hydroxylated monoclinic ZrO2(-111), with 4.5 bridging OH per nm², surface Zr atom (bonded to 6 O, and to Cl of the adsorbate; 1.6 Å below the adsorbate-free surface's top heavy atom; one of 2 alike) beside intact adsorbed BCl3, coverage 0.75 per nm² by r2SCAN ΔSCF on r2SCAN+rVV10 geometries (remark: its lab check passed, but had no case like this; a bond of the surface opens; less sure for a transition metal in a compound) => Zr 3d5/2 CLS relative to the substrate component 0.20 eV, Zr 3d5/2 initial-state shift vs. the substrate line 0.13 eV, final-state contribution to the Zr 3d5/2 core-level shift relative to the substrate peak 0.07 eV